{"compound": "TaGeSi", "space_group": "I4mm", "system": "-0.75% (001) biaxial strain", "method": "PET-OMAD-S (machine-learned potential)", "ΔE vs. the undeformed cell [meV per atom]": 1.563, "direction-averaged in-plane stress σip (positive for tension) [GPa]": -2.279}
{"compound": "BaPI", "space_group": "Cc", "system": "-2.4% (100) biaxial strain", "method": "SevenNet-l3i5 (machine-learned potential)", "remark": "doubtful: it relaxed to a cell whose proportions differ from the given one's by over 8%", "ΔE vs. the undeformed cell [meV per atom]": 3.564, "direction-averaged in-plane stress σip (positive for tension) [GPa]": -0.628}
{"compound": "AlTi5I2", "space_group": "I4/mmm", "system": "-2% uniaxial deformation along [001]", "method": "LDA", "ΔE vs. the undeformed cell [meV per atom]": 1.368, "uniaxial tensile stress (negative in compression) [GPa]": -1.080}
{"compound": "ScYSi2O7", "space_group": "C2", "system": "+1% (001) biaxial strain", "method": "PET-OMAD-S (machine-learned potential)", "ΔE vs. the undeformed cell [meV per atom]": 1.522, "direction-averaged in-plane stress σip (positive for tension) [GPa]": 2.059}
{"compound": "Ge5Si11", "space_group": "Pm", "system": "(010)-plane biaxial strain: +2%, cell clamped out of plane", "method": "r²SCAN", "ΔE vs. the undeformed cell [meV per atom]": 11.37, "direction-averaged in-plane stress σip (positive for tension) [GPa]": 4.246}
{"compound": "ilmenite-type NiMnO3", "system": "+1.6% (0001) biaxial strain", "method": "PET-OMat-S (machine-learned potential)", "ΔE vs. the undeformed cell [meV per atom]": 4.936, "direction-averaged in-plane stress σip (positive for tension) [GPa]": 4.936}
{"compound": "tetradymite-type Sb2SeTe2", "space_group": "R-3m", "system": "+2.25% (0001) biaxial strain", "method": "PBE+D3(BJ)", "ΔE vs. the undeformed cell [meV per atom]": 6.894, "direction-averaged in-plane stress σip (positive for tension) [GPa]": 1.630}
{"compound": "Sc3Y2N5", "space_group": "C2/m", "system": "-0.75% (001) biaxial strain", "method": "PBEsol", "ΔE vs. the undeformed cell [meV per atom]": 2.014, "direction-averaged in-plane stress σip (positive for tension) [GPa]": -3.301}